Simulation summary

With r²SCAN, we obtain for Ca7Sn3O2 (calcium tin oxide) in Cmmm, No. 65 an intensity reflection coefficient at 450 nm of 38 %, an intensity reflection coefficient at 550 nm of 38 %, an intensity reflection coefficient at 633 nm of 41 % and an intensity reflection coefficient at 650 nm of 41 %.
Calculations on Ni5SnSb in P4/mmm with r²SCAN yield a color coordinate L* of 81, an a* (CIELAB colour) of 3, a CIELAB b* of 10 and a metric chroma C*ab of 11.
With r²SCAN, we obtain for sodium orthostannate in P-1, No. 2 a bulk modulus B of 54 GPa.
With r2SCAN+rVV10 shifted to the HSE06 gap, we obtain for C13H20ClN3O2 in P-1, No. 2 a direct absorption edge (α = 1 μm⁻¹) of 4.00 eV, a calculated absorption onset relative to the band gap of 0.03 eV, a direct absorption edge (α = 10 μm⁻¹) of 4.00 eV, an optical absorption coefficient for vertical transitions at a wavelength of 589 nm of 0.00 per μm and a photovoltaic efficiency limit of a 0.5 μm film from direct optical transitions of 0.0 %.